We ran LDA on Ti2CoRuGe2 in Pmc21, no. 26 and found that its density of states within about 0.4 eV of the Fermi level is 0.715 states/eV per atom.

When Ruddlesden–Popper Sr<sub>4</sub>Ti<sub>3</sub>O<sub>10</sub> is calculated with rigid-ion Morse (force field), the volume is 13 Å³/atom.